RbPbBr3 (Cmcm); r²SCAN+rVV10; normalized first moment of the occupied Br 4p projected density of states about the VBM -1.69 eV
Ba3MnThS6 (R-3c); r²SCAN+rVV10; normalized first moment of the occupied Th 5f projected density of states about the VBM -1.91 eV; number of 3p electrons per sulfur atom in filled states 5.1; normalized first moment of the occupied S 3p projected density of states about the VBM -2.33 eV
triclinic ScHg2KCl8 (P-1, triclinic); r²SCAN+rVV10; normalized first moment of the occupied Cl 3p projected density of states about the VBM -1.55 eV
rhombohedral TiSiTe3 (R-3, rhombohedral); r²SCAN+rVV10; normalized first moment of the occupied Te 5p projected density of states about the VBM -2.77 eV